First-principles data

1. Au5Sn (space group R32, No. 155), Ir_Au defect (next to 10 Au and 2 Sn), 1 in 20: r2SCAN+rVV10 (remark: doubtful) N(E) within ~0.4 eV of EF 0.340 states/eV per atom
2. Zn3AsPO8 (space group P1): SevenNet-l3i5 (machine-learned potential) enthalpy of formation -1.6 eV per atom
3. chalcopyrite CuAlS2 (space group I-42d, No. 122), Au_Al defect, 1 in 8: LDA calculated maximum gap around the Fermi energy 1.404 eV, calculated energy gap between occupied and unoccupied states 0.000 eV; vs lab value: undoped CuAlS2 (chalcopyrite, I-42d): band gap 3.5 eV (298 K)
4. La2NiN2 (space group I4/mmm, No. 139), V_N^0 defect, 25-atom cell: r2SCAN maximum host-atom displacement 0.103 angstrom
5. SrB2NbO6 (space group R-3, No. 148): PBEsol N(E) within ~0.4 eV of EF 0.672 states/eV per atom
6. Sr2CaP4(010) surface (space group Fdd2, No. 43), 8.6 Å film: r2SCAN conduction band minimum below the vacuum level 2.0 eV
7. Pt3In2 (space group P63/mmc), Ni substituting for Pt, 1 in 24: LDA N(E) within ~0.4 eV of EF 0.244 states/eV per atom
8. tetragonal zircon BiVO4, P_O defect, 1 in 24: r2SCAN+D3(BJ)-ATM substitution energy E_sub 5.9 eV
9. Ba3Sr4(101) surface (space group I4/mmm, No. 139), 14.2 Å film: vdW-DF3-opt1 vacuum work function 2.6 eV
10. W2Mo (space group Cmcm), (001) surface, 11.1 Å film: LDA (remark: doubtful: it includes the strain energy of another functional's geometry) E_surf 3.7 J/m²
11. HfTi2SiC4 (space group P3m1, No. 156), Zr_Ti defect (site 1 of 2), 1 in 8: PBEsol substitution energy E_sub 0.2 eV
12. Cs2BeO2 (space group C2/m, No. 12), H_i^0 defect, 30-atom cell: r2SCAN+rVV10 total spin moment per cell 0.926 μ_B, largest local spin magnetic moment μ_spin 0.043 μ_B
13. Ba3HfSn2O9 (space group P-3m1), V substituting for Sn, 1 in 6: r2SCAN+D3(BJ) total spin moment per cell 1 μ_B, largest local spin magnetic moment μ_spin 0.906 μ_B
14. Rh2PtIn (space group I4/mmm), neutral In-on-Pt antisite, 32-atom cell, from the pure elements: r2SCAN+SOC formation energy E_f -0.7 eV
15. V2Pt9Zn (space group P4/mmm, No. 123): PBEsol N(E) within ~0.4 eV of EF 0.862 states/eV per atom, spin polarization ratio near the Fermi energy 40.04 %, largest local spin magnetic moment μ_spin 0.850 μ_B
16. SrV4O10 (space group P-1, No. 2), Pd_V defect (site 2 of 4), 1 in 8: HSE06 (remark: doubtful) calculated maximum gap around the Fermi energy 1.767 eV
17. CsCl-type RhIn (space group Pm-3m, No. 221): LDA N(E) within ~0.4 eV of EF 0.496 states/eV per atom
18. Tl6SePo2 (space group C2/m): PET-MAD-S 1.6 (machine-learned potential) enthalpy of formation -0.3 eV per atom
19. Mg2Co3Ga, (10-10) surface slab, about 8 Å thick (on the ordered crystal's own axes), with Fe for the outermost Co: PBEsol net magnetization 0.7 μ_B/atom
20. Cs2I3BrF2 (space group I4mm, No. 107): r2SCAN cell volume per atom 38 A^3/atom
21. CrIr3 (space group Pm-3m, No. 221): PBEsol N(E) within ~0.4 eV of EF 0.756 states/eV per atom, spin polarization ratio near the Fermi energy 36.02 %, largest local spin magnetic moment μ_spin 1.584 μ_B
22. MgHgS2 (space group I-42d), Cl substituting for S, 1 in 16: MACE-MPA-0+D3(BJ) (machine-learned potential) substitution energy E_sub -0.7 eV
23. Mg3HfZr12 (space group P4/mmm, No. 123), Hf_Mg^0 defect (site 2 of 2), 32-atom cell: r2SCAN N(E) within ~0.4 eV of EF 1.121 states/eV per atom
24. TiRu4Ge3 (space group Pmmm, No. 47): mBEEF cell volume per atom 14 A^3/atom
25. Ti2NiPtAl10 (space group I4/mmm): HSE06 bulk modulus K 122 GPa
26. LaPt4Au8 (space group I4/mmm, No. 139): HSE06 bulk modulus K 144 GPa
27. Sr3InO (space group Pm-3m): HSE06 (remark: doubtful: the average over energy may be far from the value at the Fermi level itself, and can even change the other way) N(E) within ~0.4 eV of EF 0.572 states/eV per atom
28. Ti3RhIr8 (space group P2/m, No. 10): LDA (remark: doubtful: it includes the strain energy of another functional's geometry) enthalpy of formation -0.7 eV per atom
29. KFeMo2O8(10-10) surface (space group P-3m1, No. 164), 14.8 Å film: HSE12 calculated Eg 2.8 eV
30. ordered Hf0.5Zr0.5N (space group P-6m2, No. 187), C_N defect, 5.56% C: r2SCAN N(E) within ~0.4 eV of EF 0.244 states/eV per atom
31. Zn5Cd3S2Se4Te2 (space group Cm): vdW-DF3-opt1 (remark: doubtful: the gap is so narrow that the bands may be inverted) effective mass of electrons 0.06 mₑ
32. Rb2Hg2SnI4(101) surface (space group I4/mmm, No. 139), 18.8 Å film: rMS-RPBEl (remark: doubtful: it includes the strain energy of another functional's geometry) E_surf 0.0 J/m²